Computed values

DFT (PBEsol) gives Hf5Mg2Zn2Zr3 (space group Imm2) a calculated band gap of 0.00 eV.